Q: What does r²SCAN give for V₂GaC MAX phase?
A: The bulk modulus K is 188 GPa.

Q: What does MACE-MPA-0 (machine-learned potential) give for BaMn2Si2 (space group I4/mmm) (remark: doubtful: it relaxed to a cell whose proportions differ from the given one's by over 8%)?
A: The bulk modulus K is 58 GPa.

Task: estimate the HSE result for tetragonal CaFeCoC₂ (space group I4̄m2).
Answer: bulk modulus K 146 GPa

Task: estimate the PET-OMAD-S+D3(BJ) (machine-learned potential) result for tetragonal KZnBi (space group P4/nmm).
Answer: bulk modulus K 29 GPa

Task: estimate the PET-OMat-S (machine-learned potential) result for hexagonal Mg₃La₃Pt₂Ni (space group P6̄2m).
Answer: bulk modulus K 64 GPa

Q: What does PET-OMat-S (machine-learned potential) give for trigonal RuIr₄Ni₅ (space group P3m1)?
A: The bulk modulus K is 252 GPa.

Q: What does SevenNet-l3i5 (machine-learned potential) give for Pd6IrPt (space group P4/mmm)?
A: The bulk modulus K is 209 GPa.

Task: estimate the MEAM (force field) result for Mn2Fe2Ni3 (space group R3m).
Answer: bulk modulus K 166 GPa

Q: What does GGA-PBEsol give for orthorhombic TiFe₂Si₃ (space group Cmmm)?
A: The bulk modulus K is 171 GPa.

Task: estimate the GGA-PBEsol result for Fe2PtAgNi4 (space group P4/mmm).
Answer: bulk modulus K 208 GPa

Task: estimate the GGA-PBEsol result for cubic Be₄RuGe (space group F4̄3m).
Answer: bulk modulus K 171 GPa

Q: What does GGA-PBEsol give for rhombohedral Ca₂AuO₂I (space group R3̄m)?
A: The bulk modulus K is 58 GPa.

Q: What does HSE give for monoclinic Y₄SnAsS₂ (space group P2/m) (fixed Y₄SnSbS₂ cell)?
A: The bulk modulus K is 62 GPa.

Task: estimate the GGA-PBEsol result for Sr2SH2 (space group P-3m1).
Answer: bulk modulus K 45 GPa

Q: What does HSE give for trigonal Fr₂TiH₆ (space group P3̄m1)?
A: The bulk modulus K is 11 GPa.

Q: What does r²SCAN give for orthorhombic V₄Pt (space group Fmmm) (at 12 GPa)?
A: The bulk modulus K is 265 GPa.